Within HSE06 hybrid DFT, an O vacancy near where SiO2 meets the (1-100) face of 4H-SiC (a-SiO2 side, 0.4 Å from interface 1, site with 2 Si nearest neighbors) (remark: one site in one model; one charge is only metastable; its rebonding leaves an atom further out short of a bond; involves a charge that breaks a bond of the interface's own; this method missed its lab check) is found to have a -1/-2 trap level above the valence band edge of 4H-SiC of 3.24 eV, a thermodynamic charge-transition level ε(-1/-2) below the conduction-band minimum of 4H-SiC of -0.11 eV, a thermodynamic charge-state transition energy (-1/-2) measured from the valence band top of amorphous SiO2 of 5.40 eV and a separation between the amorphous SiO2 conduction-band edge and the -1/-2 trap level, E_C − E_t of 2.07 eV.